Within r2SCAN with HSE06 band edges, interstitial H in InPS4 [I-4] is found to have an emission linewidth at 300 K for hole capture by the -1 charge state of 0.50 eV.

A Fe_Hf center in HfOS [P213, No. 198] (under the most favorable growth conditions for the defect) was studied in r2SCAN with HSE06 band edges, where its defect formation energy ΔHD,q (q = +2, EF = EV) equals 4.12 eV, its defect formation energy ΔHD,q (q = +1, EF = EV) equals 3.80 eV, its defect formation energy ΔHD,q (q = 0, EF = EV) equals 3.66 eV, its defect formation energy ΔHD,q (q = -1, EF = EV) equals 4.21 eV, its defect formation energy ΔHD,q (q = -2, EF = EV) equals 6.62 eV and its defect formation energy ΔHD,q (q = -3, EF = EV) equals 10.56 eV.

Within r2SCAN with HSE06 band edges, a Be_B center in CaGe(BO3)2 [R-3, No. 148] (remark: further charges may be stable) is found to have a (-1/0) thermodynamic transition level above the valence band edge of 2.03 eV and a (-1/0) thermodynamic transition level below the conduction band edge of 4.67 eV.

Within r2SCAN, the (11-1) face of MgNbF6 [C2/m, No. 12] (terminated by a half layer of F over F) is found to have a sphere-integrated magnetic moment of the topmost niobium atoms of 0.43 μB.